formula & symmetry & case & method & remark & conduction-band effective mass [m₀] \\
\hline
LaAgTiO4 & P4/nmm & at 6 GPa & DFT (r2SCAN) & - & 0.70 \\
NaHTe & P21/m & - & BEEF-vdW & doubtful & 0.54 \\